Computed values

Crystal & Space group & Case & Theory & Remark & Result \\
\hline
Ce₂O₂S(10-11) & P-3m1, #164 & 12.1 Å film & DFT (PBEsol) & - & surface energy σ 1.35 J m-2 \\
Pd₃AuSn₆ & R-3m, #166 & - & HSE06 hybrid DFT & - & calculated band gap Eg 0.00 eV \\
TaIr₃(0001) & R-3m, #166 & 11.1 Å film & MS1 & - & density of electronic states g(E) within roughly 0.2 eV on either side of the Fermi level 0.683 states/eV per atom \\
wurtzite CdS & - & iron substitutional on cadmium, 1 in 18 & DFT (PBEsol) & doubtful: the moment doesn't fit the electron count, so bands are partly filled on this k-mesh & net spin magnetic moment per cell 4.23 μ_B; maximum site-projected spin moment 3.253 μ_B \\
Y2CoNiB2N2 & P-4m2 & neutral Y vacancy, 32-atom cell & r2SCAN+rVV10 & - & density of electronic states g(E) within roughly 0.4 eV on either side of the Fermi level 0.208 states/eV per atom \\
CrRh₂ & - & film, in (001) orientation,, about 11 Å thick & r2SCAN meta-GGA & doubtful & work function 4.75 eV \\
Ag₆Cu(11-20) & R-3m, #166 & 5.7 Å film & WC & doubtful: it includes the strain energy of another functional's geometry & surface energy σ 1.41 J m-2 \\
BaGaP2O8 & C2/m & neutral O vacancy (site 2 of 3), 36-atom cell, from the pure elements & r2SCAN meta-GGA & - & defect formation energy -0.99 eV \\
BaGeAsP & I2₁2₁2₁, #24 & - & r2SCAN meta-GGA & - & B0 47 GPa \\
Ti3CuAl2 & P2/m & - & OFR2 & - & density of electronic states g(E) within roughly 0.4 eV on either side of the Fermi level 0.953 states/eV per atom \\
Hf₃Ti₃Ge₂Si & P31m, #157 & neutral antisite hafnium on the titanium sublattice, 27-atom cell, from the pure elements & DFT-LDA & doubtful: it includes the strain energy of another functional's geometry & defect formation energy 0.19 eV \\
A15 Nb₃Ir & - & aluminum substitutional on iridium, 1 in 8 & r2SCAN+SOC & - & density of electronic states g(E) within roughly 0.4 eV on either side of the Fermi level 0.700 states/eV per atom \\
NiBi₂(001) & Pa-3, #205 & 9.7 Å film & r2SCAN+rVV10 & - & density of electronic states g(E) within roughly 0.2 eV on either side of the Fermi level 0.528 states/eV per atom \\
Sn3GeS3Se5 & Pm & - & DD-r2SCANH & - & calculated widest DOS gap near the Fermi level EF 1.220 eV; calculated gap between the highest occupied and lowest unoccupied levels 1.220 eV \\
SrPd2SnAs & Fmm2 & - & PBEsol+DMFT & - & max. long-lived d moment (PM state) 0.015 μ_B; largest instantaneous d-electron local moment 0.670 μ_B; quasiparticle mass renormalisation 1.013 \\
W₄Pt₄Ag₃Au & I4mm, #107 & - & EAM (force field) & - & V/N 16.3 Å3/atom \\